DFT results

Compound & Case & Theory & Remark & Hf 4f7/2 chemical shift referenced to the substrate's own Hf 4f7/2 line [eV] \\
\hline
OH-terminated m-HfO$_2$($\bar{1}$11) (terminal OH: 2.3 nm⁻², bridging OH: 2.3 nm⁻²) & Hf atom (in C12H30HfN3; bonded to 3 N and C, and to 2 O of the surface) of the adsorbed product of the step O-H* + Hf(NEt2)4 → O-Hf(NEt2)3* + HNEt2, adsorbed at a surface density of 0.76 × 10¹⁴ per cm² & HSE06 ΔSCF on r2SCAN+rVV10 geometries & its lab check passed, but had no case like this; the product may have lower forms; less sure for a transition metal in a compound & -0.65 \\